Computed values

- Mn4AlGeC2 (space group P-6m2): r2SCAN+rVV10 magnetic moment per atom 0.00 Bohr magnetons per atom
- In3Zr (space group I4/mmm): r2SCAN+rVV10 magnetic moment per atom 0.00 Bohr magnetons per atom